Computed values

Ca2AgSc2Ge2O8(AsO4) in I41/acd
functional: r2SCAN
formation energy: -2.5 eV/atom

Cs4Hg3ZnIn2Ga2Te12 in C2/c
functional: r2SCAN
formation energy: -0.7 eV/atom

Mg3In2B2 in R-3m
functional: r2SCAN
volume: 17 Å³/atom

MgCrRhO4 in Imma
functional: r2SCAN+U
largest atomic moment: 2.45 μB
magnetisation: 0.00 T
lead of parallel spins over the best other order: -10 meV per magnetic atom

actinium dihydride in Fm-3m
functional: r2SCAN
volume: 17 Å³/atom

rhombohedral barium titanate
functional: r2SCAN
largest coupling of a longitudinal thickness vibration: 44.4 %
largest longitudinal piezoelectric strain coefficient: 164.2 pC/N
largest longitudinal piezoelectric stress coefficient: 5.95 C/m²
largest transverse coefficient e31,f of a clamped film: 10.99 C/m²
largest longitudinal piezoelectric voltage coefficient: 122.4 mV m/N
largest harvesting figure e31,f²/ε: 111.3 GPa

ScTiN2 in C2/m
functional: r2SCAN
resistivity at 300 K of a square wire 8 nm wide in r2SCAN, with any correction for spin-orbit coupling: 29.7 μΩ cm
Drude lifetime of the electrons at 300 K in r2SCAN, with any correction for spin-orbit coupling: 10.1 fs
phonon-limited resistivity at 77 K by Ziman's formula in r2SCAN, with any correction for spin-orbit coupling: 1.02 μΩ cm
plasma energy in r2SCAN, with any correction for spin-orbit coupling: 5.11 eV
rise of the phonon-limited resistivity with temperature at 300 K: 0.475 % per K
ratio of the highest to the lowest resistivity by direction in r2SCAN, with any correction for spin-orbit coupling: 1.34

NaLi3Be2F8 in Ima2
functional: r2SCAN
formation energy: -3.3 eV/atom

BeB2CN4 in Pmn21
functional: r2SCAN
shear modulus: 354 GPa
Young's modulus: 800 GPa

Co2BeSi in Fm-3m
functional: r2SCAN
bulk modulus: 241 GPa

ErCuO2 in R-3m
functional: r2SCAN+U
formation energy: -2.7 eV/atom

barium hexafluorostannate(11-20) in R-3
functional: r2SCAN
surface energy: 0.3 J/m2

LuVNi2SnGe in P-4m2, temperature: 300
functional: Boltzmann equation in PET-MAD, on a structure that the potential relaxed and DFT didn't
share of the lattice thermal conductivity that is tunnelling between modes at 300 K by the Boltzmann equation in a learned potential: 1.34 %
share of the heat-carrying phonons' scattering that is by four-phonon collisions at 300 K by the Boltzmann equation in a learned potential: 2.7 %
free path beyond which half of the heat is carried at 300 K by the Boltzmann equation in a learned potential: 34.7 nm
lattice thermal conductivity along a at 300 K by the Boltzmann equation in a learned potential: 9.11 W/(m K)
lattice thermal conductivity along b at 300 K by the Boltzmann equation in a learned potential: 9.11 W/(m K)
lattice thermal conductivity along c at 300 K by the Boltzmann equation in a learned potential: 6.98 W/(m K)

BaPbSn2O6 in R3
functional: r2SCAN+rVV10
net magnetic moment: 0.0 μB/atom

LiCa2Y2AsS4 in C2/m
functional: r2SCAN+rVV10
shear modulus: 42 GPa
Young's modulus: 102 GPa

CsSn2I5 in C2/m
functional: HSE06
theoretical band gap: 1.3 eV

Cs2TiO3 in Cmce
functional: r2SCAN
formation energy: -2.6 eV/atom

HgSn8 in Pmm2
functional: r2SCAN+rVV10
shear modulus: 21 GPa
Young's modulus: 55 GPa

Na5Ca2LaN2(0001) in R-3m
functional: r2SCAN+rVV10
surface energy: 0.3 J/m2

ordered Ga0.2Al0.8 in R-3m
functional: revTPSS
volume: 16 Å³/atom

Ba12Hf6Zr5TiO36 in C2/m
functional: r2SCAN
remark: without LO-TO splitting
highest zone-center phonon frequency: 803 cm-1

AlVWO6 in Pbcn
functional: r2SCAN+DMFT at 600 K with no U on the anions, paramagnetic, at long wavelengths
long-wave refractive index by DMFT: 2.53

tantalum borate(101) in I41/amd
functional: r2SCAN
ionization energy: 7.5 eV

In4GaAl3Te8I4Br4 in P3m1
functional: r2SCAN+rVV10
shear modulus: 11 GPa
Young's modulus: 28 GPa